Task: estimate the r2SCAN result for P21/c HfO2 with 18.8% of the cations replaced by Eu, charge-balanced by O vacancies at 4.69% site concentration (stress-free, Hf26Eu6O61 SQS supercell, one configuration) (remark: not checked against measurements).
Answer: shortest pseudocubic lattice parameter 5.208 Å, intermediate axis length of the pseudocubic unit cell 5.223 Å and longest edge of the pseudocubic cell 5.351 Å

Task: estimate the ωB97X-D3(BJ) result for the protonolysis reaction Al(CH3)2I(g) + HI(g) → Al(CH3)I2(g) + CH4(g).
Answer: entropy of activation at 298 K and 1 bar (singlet pathway, from separated reactants) -147.7 J/(mol K) and ZPE contribution to ΔH‡ relative to the separated reactants on the singlet surface 2.2 kJ/mol

Q: What does HSE06 give for a Ru_Al center in Al7BN8 (Cm, no. 8) (ordered alloy, Wyckoff position 4b, coordinated by 4 N at an average distance of 1.90 Å) (remark: less sure for a partly filled d or f shell; the host's gap may be too narrow)?
A: The (0/-1) defect level above the top of the valence band is 3.12 eV, the (0/-1) defect level below the bottom of the conduction band is 1.93 eV, the (-1/-2) defect level above the top of the valence band is 4.02 eV, the (-1/-2) defect level below the bottom of the conduction band is 1.02 eV, the (-2/-3) defect level above the top of the valence band is 4.29 eV and the (-2/-3) defect level below the bottom of the conduction band is 0.76 eV.

Q: What does r²SCAN+rVV10//rev-vdW-DF2 give for the decomposition of surface-bound CH3N(CH)CH2CH2N(CH3)CH3 to surface-bound CH3N(CH3)CH2CH2NCH3 and CH on aluminum-terminated Ni2Al3(10-11) (remark: not checked against measurements)?
A: The surface reaction energy ΔE, each adsorbate in its own cell is -1.99 eV.